Computed values

## NaLa2Se3 (space group P-3m1)
vdW-DF3-opt2 results
electronic density of states near the Fermi level (within about 0.2 eV): 0.308 states/eV per atom

## CuFe2Si (space group Fm-3m)
r²SCAN results
net spin moment: 1.20 Bohr magnetons per atom

## Pd5As (space group C2/m)
GGA-PBEsol results
formation energy per atom: -0.28 eV per atom

## Sr2HfPtO6 (space group Fm-3m)
HSE results
absorption edge at α = 10 μm⁻¹: 5.009 eV
589 nm reflectivity: 12.69 %
589 nm refractive index: 2.106
optical extinction coefficient at a wavelength of 589 nm: 0.000
193 nm refractive index: 2.841
optical extinction coefficient at a wavelength of 193 nm: 0.573

## Sc2CoGa (space group P4/mmm)
r²SCAN results
net spin moment: 0.20 Bohr magnetons per atom

## ZrS2, sheet
HSE06@PBE results
EA: 4.78 eV

## Mg2Au2Ga (space group Fdd2)
rev-vdW-DF2 results
electronic density of states near the Fermi level (within about 0.2 eV): 0.316 states/eV per atom

## ordered SnTe0.25S1.75 (space group P3m1)
rVV10 results
remark: without LO-TO splitting
highest phonon wavenumber at q = 0 (without LO–TO splitting): 296 cm-1

## IrPb2 (space group Fm-3m)
vdW-DF2 results
bulk modulus B: 64 GPa

## Sn4Si3 (space group R3m), +1% biaxial strain in the (0001) plane
r²SCAN results
computed E_gap: 0.00 eV

## PbMgSe2 (space group Cm)
SCAN results
remark: doubtful: it includes the strain energy of another functional's geometry
formation energy per atom: -0.96 eV per atom

## Sb4S3 (space group R-3m)
rev-vdW-DF2 results
electronic density of states near the Fermi level (within about 0.4 eV): 0.128 states/eV per atom